the reaction Ru(C6H6)(chd)* → Ru(chd)* + C6H6* on Al-terminated RuAl(100) precovered with 16.1 H per nm², 1.61 nm² cell, chd: 1,3-cyclohexadiene | RPBE//rev-vdW-DF2 (remark: DFT didn't follow the whole path) | reaction barrier measured from the adsorbed reactant: 1.26 eV
the reaction AlH3(N(CH3)3)* → AlH2(N(CH3)3)* + H* on Al-terminated Al3Ti(110) precovered with 3.6 N(CH3)2 per nm², 1.4 nm² cell | RPBE//rev-vdW-DF2 (remark: an adsorbed state may be short-lived; it may split as it lands; the layer rearranges into a higher form than its reference, and a lower one may exist; the reactant is unbound in this method, so this means little) | reaction barrier measured from the adsorbed reactant: 1.01 eV
CH3CH2CHCH2(ads) → CH3CHCHCH2(ads) + H(ads) on the Rh(100) surface | rev-vdW-DF2 (remark: this method missed its lab check) | reaction barrier measured from the adsorbed reactant: 0.17 eV | transition-state energy referenced to the vapour-phase reactant: -1.36 eV
the reaction CH2NC* → CH2* + CN* on Al/Cu-terminated η2-CuAl(001) (axes b < c < a) | rev-vdW-DF2 (remark: this method missed its lab check) | reaction barrier measured from the adsorbed reactant: 1.22 eV
reaction IrCp(CO)2* → IrCp(CO)* + CO* on Ir(111) precovered with 1.9 (Cp) per nm², in-plane cell area 1.61 nm² | r2SCAN+rVV10//rev-vdW-DF2 (remark: the same calculation in rev-vdW-DF2 missed its lab check on clean surfaces' barriers; an adsorbate's ring lies on the surface, and has nearly left its metal; the layer has a lower arrangement that the search missed) | reaction barrier measured from the adsorbed reactant: 0.11 eV
surface reaction SiH3Cl(ads) → SiH2Cl(ads) + H(ads) on Co/Si-terminated CoSi(100) initially covered with 8.5 Cl adatoms per nm², in-plane cell area 1.17 nm² | optB88-vdW//rev-vdW-DF2 (remark: the same calculation in rev-vdW-DF2 missed its lab check on clean surfaces' barriers; the surface itself rearranges; an adsorbed state may be short-lived) | reaction barrier measured from the adsorbed reactant: 1.19 eV
CH3CH2I(ads) → CH3CHI(ads) + H(ads) on the W(110) surface | rev-vdW-DF2 (remark: this method missed its lab check; the path may rise further; only an estimate, as no saddle converged; a reactant or product has no intact minimum; further bonds break past the saddle) | reaction barrier measured from the adsorbed reactant: 0.11 eV | transition-state energy referenced to the vapour-phase reactant: -1.24 eV
reaction Al(CH3CH(CH2)CH3)2(acac)* → Al(CH3CH(CH2)CH3)2* + acac* on Al/Cu-terminated θ-CuAl2(101), acac: acetylacetonate | RPBE//rev-vdW-DF2 (remark: the reactant is unbound in this method, so this means little; the top lies below the separated reactants or products) | reaction barrier measured from the adsorbed reactant: -0.09 eV
the reaction AlH(CH3)* → Al(CH3)* + H* on Al-terminated Ni2Al3(10-11) | rev-vdW-DF2 (remark: this method missed its lab check) | reaction barrier measured from the adsorbed reactant: 0.25 eV
SiH3N(CH3)2(ads) → SiH2N(CH3)2(ads) + H(ads) on TiSi2(111) (C54 phase, Si termination, I precoverage 5.9 nm⁻²), in-plane cell area 1.36 nm² | RPBE//rev-vdW-DF2 (remark: an adsorbed state may be short-lived; the layer has a lower arrangement that the search missed; the saddle has no imaginary mode on a rigid slab; the surface itself rearranges; the reactant is unbound in this method, so this means little) | reaction barrier measured from the adsorbed reactant: 1.87 eV
HCOO(ads) → CO2(ads) + H(ads) on the Pt(111) surface | RPBE//rev-vdW-DF2 | reaction barrier measured from the adsorbed reactant: 1.09 eV
reaction Ru(PhEt)(chd)* → Ru(chd)* + PhEt* on Ru(10-15) precovered with 5.9 O per nm², 1.69 nm² cell, PhEt: ethylbenzene, chd: 1,3-cyclohexadiene | r2SCAN+rVV10//rev-vdW-DF2 (remark: the same calculation in rev-vdW-DF2 missed its lab check on clean surfaces' barriers; a bond is so stretched that an adsorbate may be little more than its pieces; the layer rearranges into a higher form than its reference, and a lower one may exist; the search may have missed a lower arrangement of the layer) | reaction barrier measured from the adsorbed reactant: 0.10 eV